Calculated properties

gas-phase reaction GaMe2(OEt) → GaMe(OEt) + Me by a collision-limit estimate on CCSD(T)//PBE0-D3(BJ) (remark: not checked against measurements) => log10 of an upper bound on the high-pressure rate constant in s⁻¹ (200 °C) -16.4, log10 of an upper bound on the high-pressure rate constant in s⁻¹ (300 °C) -10.3, log10 of an upper bound on the high-pressure rate constant in s⁻¹ (400 °C) -6.0
monoclinic HfO2 in P21/c, Zr on Hf's site next to interstitial H, net spin 1 μB at charge 0 and 0 μB at charge -1, in a metastable form at charge -1 by DFT (r2SCAN) (remark: one charge is never the lowest (negative U); one charge would lose its carrier to a band; from an extrapolated curve; such barriers missed their lab check, and real ones can be far lower) => Marcus capture barrier (electron capture at charge 0) 0.18 eV
amorphous indium gallium zinc oxide with an atomic ratio of In:Ga:Zn = 1:3:6, Zn atom (bonded to 5 O at 1.96 to 2.16 Å), pristine, quenched model 2 by r2SCAN with semicore states (remark: such values missed their lab check; a learned potential made the glass; the sign means little, as η is near 1) => quadrupole coupling C_Q of ⁶⁷Zn 4.2 MHz
am-InGaZnO4 with a surface OH concentration of 6.9 per nm², Al atom (bonded to O and 2 C, and to O of the surface) of intact adsorbed AlMe2(OiPr), 0.86 nm⁻² coverage by r2SCAN ΔSCF on r2SCAN+rVV10 geometries (remark: its lab check passed, but had no case like this; one small patch, and a learned potential made the glass; the surface is metastable, as it has a lower form; its calibration, in a metal, may not carry over; a bond of the surface opens) => core-level Al 2p3/2 binding energy (from the vacuum level of the adsorbate-free surface, calibrated to one measured line) 77.68 eV